Simulation summary

Crystal; Symmetry; Case; Theory; Result
Pd2Mg2GeTe; P-4m2, No. 115; -; r2SCAN+rVV10; "polarization-dependent reflectance difference (633 nm) 13 points; redness minus yellowness (a* − b*) 30"
In3GeO6; Ia-3, No. 206; -; r2SCAN+rVV10; "polarization-dependent reflectance difference (633 nm) 0 points; imaginary part of the interband dielectric function averaged over 800–2500 nm 1.0; average C_abs/V of a small sphere in water (λ = 700–1350 nm) 38.4 μm² per μm³; average C_abs/V of a small sphere in water (λ = 400–700 nm) 3.7 μm² per μm³"
SrCaNi2H6; Fm-3m; -; r²SCAN; "polarization-dependent reflectance difference (633 nm) 0 points; imaginary part of the interband dielectric function averaged over 800–2500 nm 3.1; average C_abs/V of a small sphere in water (λ = 700–1350 nm) 36.0 μm² per μm³; average C_abs/V of a small sphere in water (λ = 400–700 nm) 16.8 μm² per μm³"
WTiBiO6; F-43m, No. 216; -; r²SCAN; "polarization-dependent reflectance difference (633 nm) 0 points; imaginary part of the interband dielectric function averaged over 800–2500 nm 4.7; average C_abs/V of a small sphere in water (λ = 700–1350 nm) 32.0 μm² per μm³; average C_abs/V of a small sphere in water (λ = 400–700 nm) 3.4 μm² per μm³"
PdCa9; P63/mcm, No. 193; wavelength: 633, thickness: 10; r²SCAN; "polarization-dependent reflectance difference (633 nm) 6 points; average C_abs/V of a small sphere in water (λ = 400–700 nm) 79.9 μm² per μm³; average C_abs/V of a small sphere in water (λ = 700–1350 nm) 5.8 μm² per μm³; imaginary part of the interband dielectric function averaged over 800–2500 nm 27.7"
TiAcO3; I4/mcm, No. 140; -; r²SCAN; polarization-dependent reflectance difference (633 nm) 23 points
NH4WO3; P-4m2, No. 115; -; r²SCAN; "polarization-dependent reflectance difference (633 nm) 2 points; imaginary part of the interband dielectric function averaged over 800–2500 nm 0.5; average C_abs/V of a small sphere in water (λ = 700–1350 nm) 15.0 μm² per μm³; average C_abs/V of a small sphere in water (λ = 400–700 nm) 38.4 μm² per μm³"
3R-tantalum carbosulfide; R-3m, No. 166; -; r²SCAN; polarization-dependent reflectance difference (633 nm) 21 points
Hf2MgN3; P-3m1, No. 164; -; r²SCAN; "polarization-dependent reflectance difference (633 nm) 26 points; imaginary part of the interband dielectric function averaged over 800–2500 nm 0.1; average C_abs/V of a small sphere in water (λ = 700–1350 nm) 16.4 μm² per μm³; average C_abs/V of a small sphere in water (λ = 400–700 nm) 18.0 μm² per μm³"
Nb2AcO6; P4/mmm, No. 123; -; r²SCAN; polarization-dependent reflectance difference (633 nm) 9 points
anti-ThCr2Si2-type BiLa2O2; -; wavelength: 633, thickness: 10; PBEsol; "polarization-dependent reflectance difference (633 nm) 28 points; redness minus yellowness (a* − b*) 15"
NaAl4W3Re4O27; P21; wavelength: 633, thickness: 10; r²SCAN; "polarization-dependent reflectance difference (633 nm) 72 points; average C_abs/V of a small sphere in water (λ = 400–700 nm) 2.7 μm² per μm³; average C_abs/V of a small sphere in water (λ = 700–1350 nm) 43.3 μm² per μm³; imaginary part of the interband dielectric function averaged over 800–2500 nm 8.9"
Ca3YO4; I4/mmm; -; r²SCAN; "polarization-dependent reflectance difference (633 nm) 23 points; imaginary part of the interband dielectric function averaged over 800–2500 nm 0.7; average C_abs/V of a small sphere in water (λ = 700–1350 nm) 56.5 μm² per μm³; average C_abs/V of a small sphere in water (λ = 400–700 nm) 7.7 μm² per μm³"
Ge2SbO6; P42/mnm, No. 136; -; r²SCAN; "polarization-dependent reflectance difference (633 nm) 10 points; imaginary part of the interband dielectric function averaged over 800–2500 nm 2.4; average C_abs/V of a small sphere in water (λ = 700–1350 nm) 17.4 μm² per μm³; average C_abs/V of a small sphere in water (λ = 400–700 nm) 10.3 μm² per μm³"
Tm26S33; Cm; wavelength: 633, thickness: 10; r²SCAN; polarization-dependent reflectance difference (633 nm) 27 points
SnIn3O6; Ia-3, No. 206; -; r2SCAN+rVV10; "polarization-dependent reflectance difference (633 nm) 0 points; imaginary part of the interband dielectric function averaged over 800–2500 nm 1.7; average C_abs/V of a small sphere in water (λ = 700–1350 nm) 40.7 μm² per μm³; average C_abs/V of a small sphere in water (λ = 400–700 nm) 2.8 μm² per μm³"
BaSeF; C2/m, No. 12; -; r²SCAN; "polarization-dependent reflectance difference (633 nm) 62 points; imaginary part of the interband dielectric function averaged over 800–2500 nm 1.6; average C_abs/V of a small sphere in water (λ = 700–1350 nm) 37.0 μm² per μm³; average C_abs/V of a small sphere in water (λ = 400–700 nm) 6.0 μm² per μm³"
LiHfS2; Fd-3m; -; r²SCAN; "polarization-dependent reflectance difference (633 nm) 0 points; imaginary part of the interband dielectric function averaged over 800–2500 nm 8.0; average C_abs/V of a small sphere in water (λ = 700–1350 nm) 28.7 μm² per μm³; average C_abs/V of a small sphere in water (λ = 400–700 nm) 7.6 μm² per μm³"
InCa4O5; I4/m, No. 87; -; r²SCAN; "polarization-dependent reflectance difference (633 nm) 9 points; imaginary part of the interband dielectric function averaged over 800–2500 nm 0.0; average C_abs/V of a small sphere in water (λ = 700–1350 nm) 15.1 μm² per μm³; average C_abs/V of a small sphere in water (λ = 400–700 nm) 1.1 μm² per μm³"
AuCsBr3; Pm-3m, No. 221; -; r²SCAN; polarization-dependent reflectance difference (633 nm) 0 points
Bi2Mg2Na; C2/m, No. 12; wavelength: 633, thickness: 10; r2SCAN+rVV10; polarization-dependent reflectance difference (633 nm) 49 points
TbNdCa3Te2Se3; R3m, No. 160; -; r2SCAN+rVV10; polarization-dependent reflectance difference (633 nm) 24 points
LaTe; P-6m2; wavelength: 633, thickness: 10; PBEsol; "polarization-dependent reflectance difference (633 nm) 1 points; redness minus yellowness (a* − b*) 6.0"
Al2InS4; Fd-3m, No. 227; -; r²SCAN; "polarization-dependent reflectance difference (633 nm) 0 points; imaginary part of the interband dielectric function averaged over 800–2500 nm 3.6; average C_abs/V of a small sphere in water (λ = 700–1350 nm) 23.4 μm² per μm³; average C_abs/V of a small sphere in water (λ = 400–700 nm) 3.5 μm² per μm³"